Calculated properties

YMnGe, (001)-oriented slab, thickness ≈ 14 Å, indices referred to the ordered cell, La substituted for the outermost Y / HISS / magnetic moment 1.22 μB/atom